First-principles data

With DFT (r2SCAN), we obtain for Nb3C (space group C2/m) an average volume per atom of 15.1 A^3/atom. With DFT (r2SCAN), we obtain for tetragonal LaCo2 (space group I41/amd, no. 141) a calculated energy band gap of 0.00 eV. With DFT (r2SCAN), we obtain for a (10-1)-oriented triclinic CoPd5Si2 surface (space group P-1, no. 2) (remark: perhaps lowered by a distortion) a specific surface energy of 1.53 J m⁻². Calculations on monoclinic Hf2Ta4VW6 (space group Cm, no. 8) with DFT (r2SCAN) (remark: the magnetic order is undecided) yield a magnetization M of 0.03 μ_B/atom.